Calculated properties

Calculations on a (100) slab of Zn2Co3MoS8 (P-43m) (spin-unpolarized) with r2SCAN yield a work function of 4.93 eV.

With HSE06, we obtain for Be15Al4O21 (Cm) a calculated band gap of 8.89 eV.

Calculations on Cs2As3 (Fmmm) with SCAN yield a density of 4.05 g/cm³.

Calculations on GeTaN3 (C2/m) with r2SCAN yield a formation energy of -0.68 eV/atom.

With r2SCAN+U, we obtain for ZnAlCrO4 (Imma) a volume of 9.9 Å³/atom.

Calculations on V3Mn4Ga (Im-3m) with BEEF-vdW yield a volume of 12.2 Å³/atom.

With r2SCAN, we obtain for NiAl3SiN5 (R3m) a density of 3.70 g/cm³, an energy above competing phases of 211 meV/atom, a cohesive energy of 5.47 eV/atom and a states at Fermi level of 0.15 per eV per atom.

Calculations on K4Mg2OsTaO6F6 (I4/mmm) with r2SCAN+rVV10 yield a formation energy of -2.92 eV/atom.

With r2SCAN, we obtain for V5CoGa4 (P4/m) a volume of 13.6 Å³/atom.

Calculations on LuScCr4Si4 (P4/mmm) with PBEsol yield a net magnetic moment of 0.00 μB/atom.

With r2SCAN, we obtain for SrScF5 (P-1) a net magnetic moment of 0.00 μB/atom.

With r2SCAN+U, we obtain for Cu5Al3F24 (P2/m) a volume of 14.8 Å³/atom.

With r2SCAN, we obtain for MgRu2O5 (Cm) a density of 5.38 g/cm³, an energy above competing phases of 206 meV/atom and a cohesive energy of 5.00 eV/atom.

With r2SCAN+rVV10, we obtain for Co2Al2S5 (R3m) a formation energy of -0.88 eV/atom.

With r2SCAN, we obtain for Ca2Fe2TaN5 (Pnnm) a density of 5.74 g/cm³, an energy above competing phases of 101 meV/atom and a cohesive energy of 5.39 eV/atom.

Calculations on TiMn2GeC (Cmcm) with r2SCAN yield a shear modulus of 74 GPa and a Young's modulus of 187 GPa.

Calculations on LaMgSi2 (I4_1/amd) with r2SCAN yield a density of 4.21 g/cm³, an energy above competing phases of -32 meV/atom, a cohesive energy of 4.37 eV/atom and a states at Fermi level of 0.22 per eV per atom.

With r2SCAN, we obtain for a (001) slab of D022 TaPt3 a work function of 4.63 eV.

With r2SCAN+rVV10, we obtain for In2AlAsP2 (P2_1) a calculated least direct gap of 1.59 eV.

With r2SCAN, we obtain for W2NiCu (I4/mmm) a volume of 13.4 Å³/atom.

Calculations on Sr3Al3TaSi2O14 (P321) with an optimally tuned hybrid with spin-orbit coupling yield a calculated band gap of 8.01 eV.

With r2SCAN, we obtain for CuScO (P-3) a density of 5.29 g/cm³, an energy above competing phases of 132 meV/atom, a cohesive energy of 5.70 eV/atom and a states at Fermi level of 0.25 per eV per atom.

Calculations on Mg4Si2O7(NH2)(OH) (Cm) with HSE06 yield a calculated least direct gap of 5.54 eV.

With r2SCAN+rVV10, we obtain for HfRu2Te6 (Pnnm) a volume of 25.1 Å³/atom.

Calculations on CdFe2SnO6 (Pbcm) with r2SCAN+U yield a bulk modulus of 181 GPa.

With r2SCAN+rVV10, we obtain for FeScGeSe5 (P-1) a volume of 25.0 Å³/atom.

Calculations on MnMoTeO6 (P2_12_12) with HSE06 yield a calculated band gap of 3.24 eV.

With r2SCAN+rVV10, we obtain for LaBiRuO5 (P2/m) a calculated band gap of 0.58 eV.

Calculations on TiSbTe4 (P2/c) with r2SCAN+rVV10 yield a volume of 30.4 Å³/atom.

Calculations on Sr4SnRuO8 (P4/mmm) with r2SCAN yield a shear modulus of 72 GPa and a Young's modulus of 183 GPa.

Calculations on Ca5TeS4 (R-3m) with r2SCAN+rVV10 yield a bulk modulus of 58 GPa.

Calculations on Ti3B2C2 (R-3m) with r2SCAN yield a formation energy of -1.03 eV/atom.